{"compound": "interstitial H at the Σ3 (112)[1-10] symmetric tilt grain boundary in diamond-cubic Si", "system": "most stable site, charge 0, one solute atom per 1.45 nm²", "method": "r2SCAN", "distance from the H solute to the nearest Si atom [angstrom]": 1.51, "Q_Bader(H solute) [e]": -0.67, "m_Hirshfeld of the H solute [μB]": 0.01, "Voronoi atomic volume of segregated H [Å3]": 21.1}